| formula | symmetry | system | functional | distance between Fe and its nearest neighbor Se in the 0 charge state [Å] | off-center distance of the Fe dopant, charge state 0 [Å] |
|---|---|---|---|---|---|
| rock-salt lead selenide | No. 225 | iron atom occupying a lead lattice site | HSE06 | 2.57 | 0.49 |